Simulation summary

Crystal, Space group, Method, Remark, Calculated band gap [eV]
NaSmS2, R-3m, DD-r2SCANH, 4f levels left out, 3.77
Ca2Pb3O8, "C2/m, monoclinic", HSE06, -, 2.47
ZrSnO4, Cmmm, HSE06, -, 3.96
Ba4P2O, P21/c, r²SCAN, -, 1.34